First-principles data

HSE06 predicts that MgTiCu4 in Cmmm (on the lattice of MgTiAu4) has a calculated band gap of 0.00 eV. PET-MAD-S 1.6 (machine-learned potential) predicts that Nb3MoRu2 in Cmmm has a softest optical mode frequency at q = 0 (negative if unstable) of 113.0 cm-1.